- TaFePtPd [#119], +1% biaxial strain in the (001) plane: r2SCAN (remark: without LO-TO splitting) ω_max(Γ) 186 cm^-1
- Pd5Ag [#123]: LDA (remark: without LO-TO splitting) ω_max(Γ) 232 cm^-1
- HfAl3 [Pm-3m], at 12 GPa: r2SCAN (remark: without LO-TO splitting) ω_max(Γ) 378 cm^-1
- Pd2Tl3 [P-3m1]: r2SCAN (remark: without LO-TO splitting) ω_max(Γ) 142 cm^-1